crystal, symmetry, theory, result
Mn5Ga3Ge2, Cmcm, DFT (r2SCAN), dNN(Mn–Ge) 2.54 angstrom; dNN(Mn–Ga) 2.55 angstrom
monoclinic ordered Ta0.5Nb1.5Se, C2/m, DFT (r2SCAN), dNN(Nb–Se) 2.62 angstrom; dNN(Ta–Se) 2.81 angstrom
monoclinic CsRb2LaBr6 (cesium rubidium lanthanum bromide), P21/c, r2SCAN+rVV10, dNN(La–Br) 2.93 angstrom; dNN(Rb–Br) 3.39 angstrom; dNN(Cs–Br) 3.46 angstrom
LaAg3Sn2, C2/m, DFT (r2SCAN), dNN(Ag–Sn) 2.77 angstrom; nearest-neighbour spacing d(Ag–Ag) 2.78 angstrom; dNN(La–Ag) 3.29 angstrom
tetragonal Sr2AuZn4Al3 intermetallic, P-4m2, DFT (r2SCAN), dNN(Zn–Al) 2.58 angstrom; dNN(Au–Zn) 2.62 angstrom; dNN(Sr–Zn) 3.36 angstrom
tetragonal Mg5Zr intermetallic, P4/mmm, DFT (r2SCAN), nearest-neighbour spacing d(Mg–Mg) 3.12 angstrom; dNN(Mg–Zr) 3.15 angstrom
tetragonal CoPt2 intermetallic, I4/mmm, DFT (r2SCAN), dNN(Co–Pt) 2.63 angstrom
La2Cu3Ga5, P-4m2, DFT (r2SCAN), dNN(Cu–Ga) 2.45 angstrom; nearest-neighbour spacing d(Ga–Ga) 2.54 angstrom; dNN(La–Ga) 3.28 angstrom
Ca3GaBi3, Pnma, r2SCAN+rVV10, dNN(Ga–Bi) 2.80 angstrom; dNN(Ca–Bi) 3.19 angstrom
monoclinic DyN3O9, P21/c, r2SCAN+rVV10, dNN(N–O) 1.22 angstrom; dNN(Dy–O) 2.32 angstrom
LaBS3, C2/m, DFT (r2SCAN), dNN(B–S) 1.91 angstrom; dNN(La–S) 2.96 angstrom
Sm2Fe12P7, P-6, DFT (r2SCAN), dNN(Fe–P) 2.19 angstrom; dNN(Sm–P) 2.89 angstrom
Li3PrAs2, P-3m1, DFT (r2SCAN), dNN(Li–As) 2.58 angstrom; nearest-neighbour spacing d(Li–Li) 2.68 angstrom; dNN(Pr–As) 3.08 angstrom
triclinic Mn3Fe5O12 (manganese iron oxide), P1, r2SCAN+U, dNN(Mn–O) 1.87 angstrom; dNN(Fe–O) 1.92 angstrom
orthorhombic Fe2ZrO5 (iron zirconium oxide), Cmcm, r2SCAN+U, dNN(Fe–O) 1.93 angstrom; dNN(Zr–O) 2.02 angstrom
orthorhombic Ra2USe4 (radium uranium selenide), Pbam, r2SCAN+rVV10, dNN(U–Se) 2.77 angstrom; dNN(Ra–Se) 3.29 angstrom
tetragonal Cu2MgAlS4 (copper magnesium aluminum sulfide), I-42m, DFT (r2SCAN), dNN(Al–S) 2.26 angstrom; dNN(Cu–S) 2.30 angstrom; dNN(Mg–S) 2.43 angstrom
tetragonal Ba2SmUO6 (barium samarium uranium oxide), I4/m, r2SCAN+U, dNN(U–O) 2.16 angstrom; dNN(Sm–O) 2.31 angstrom; dNN(Ba–O) 2.79 angstrom
Tb2Fe12P7, Pm, DFT (r2SCAN), dNN(Fe–P) 2.19 angstrom; dNN(Tb–P) 2.82 angstrom
trigonal Sc2Pt4GaAl intermetallic, P-3m1, DFT (r2SCAN), dNN(Pt–Al) 2.57 angstrom; dNN(Pt–Ga) 2.58 angstrom; dNN(Sc–Pt) 2.81 angstrom
monoclinic K2In3GaBr6 (potassium indium gallium bromide), C2/m, r2SCAN+rVV10, dNN(Ga–Br) 3.08 angstrom; dNN(K–Br) 3.21 angstrom; dNN(In–Br) 3.24 angstrom
trigonal PrAl3Br12 (praseodymium aluminum bromide), P3121, r2SCAN+rVV10, dNN(Al–Br) 2.25 angstrom; dNN(Pr–Br) 2.97 angstrom
tetragonal Ti5RhIr4 intermetallic, P4/mmm, DFT (r2SCAN), dNN(Ti–Ir) 2.69 angstrom; dNN(Ti–Rh) 2.69 angstrom
monoclinic Li3Pb2NpS6 (lithium lead neptunium sulfide), C2/m, DFT (r2SCAN), dNN(Li–S) 2.53 angstrom; dNN(Np–S) 2.63 angstrom; dNN(Pb–S) 2.94 angstrom